[HSE06] Pb2SnS3 (Pmmn), (010) surface, 12.4 Å film: ionization potential = 4.57 eV